Calculated properties

Compound & Space group & Theory & Remark & Formation energy per atom [eV/atom] \\
\hline
Be₂HgZnTe₄ & P3m1, trigonal & DFT (r2SCAN) & - & -0.35 \\
V₃Pd & Cmmm, orthorhombic & MS2 & doubtful: it includes the strain energy of another functional's geometry & -0.13 \\
Bi4As2TeSe3 & Cm & BEEF-vdW & - & -0.20 \\
Mg₂Cd₂Sn₂Se₅S & Cm, monoclinic & DFT (PBEsol) & - & -0.72 \\
LaLu₂F₃At₆ & Cm, monoclinic & PET-MAD-S 1.6+D3(BJ) (machine-learned potential) & - & -2.38 \\
SrHfNiAs2 & I-4m2 & vdW-DF-cx & - & -0.88 \\
BaAuPb₃ & I4mm, tetragonal & AM05 & - & -0.36 \\
TiCuSiP & P4/nmm & DFT (r2SCAN) & - & -0.62 \\
Cd₂HgZnSe₄ & P-4m2, tetragonal & PET-MAD-S 1.6 (machine-learned potential) & - & -0.65 \\
Mg₂PbGeP₂As₂ & C2, monoclinic & DFT (r2SCAN) & - & -0.31 \\
WCdInF6 & P312 & WC & doubtful: the cells may be in different spin or electronic states, so their differences needn't come from the stated change & -1.89 \\
MoAu₃Zn₂ & P4/mmm, tetragonal & hybrid DFT (HSE06) & doubtful: it includes the strain energy of another functional's geometry & -0.01 \\